Computed values

the reaction PtCl* → Pt* + Cl* on Si-terminated PtSi(011) (axes b < a < c); harmonic transition-state theory on RPBE//rev-vdW-DF2 (remark: an earlier saddle may be higher); log₁₀ of the forward rate constant kf (s⁻¹) at 200 °C: 6.6; log₁₀ of the forward rate constant kf (s⁻¹) at 300 °C: 7.5; log₁₀ of the forward rate constant kf (s⁻¹) at 400 °C: 8.2; log10 of the reverse rate coefficient in s⁻¹ per surface site at 300 °C, for unit coverages of the reacting species: 7.8
bare monoclinic HfO2(-111), etch step *HfF2 + *O + HF(g) → *HfF2-F + *O-H (HF splitting its H-F bond; once the site has reacted with 2 HF), 1.31 nm² cell; rev-vdW-DF2//r2SCAN+rVV10 (remark: not checked against measurements); pre-reaction adsorption energy, negative for a bound state: -1.07 eV
gaseous AlMe2(dmp)⁺, doublet, cation of: (3-dimethylaminopropyl)dimethylaluminium; ωB97X-D3(BJ); zero-point vibrational energy (ZPVE): 6.555 eV
polar orthorhombic (Pca2_1) HfO2, Sc on 6.25% of cation sites, compensating O vacancies on 1.56% of O sites, uncompensated O vacancies on 1.56% of O sites, unstressed, disorder represented by a single Hf30Sc2O62 quasirandom cell; DFT (r2SCAN) (remark: not checked against measurements); εr^S (static, mean): 21.5; one third of the trace of the optical dielectric tensor: 4.84; static dielectric tensor component ε11 at fixed strain, with 1 along the long axis a: 19.0; b-axis static k value at fixed strain: 23.1; static dielectric constant along the polar c axis at fixed strain: 22.5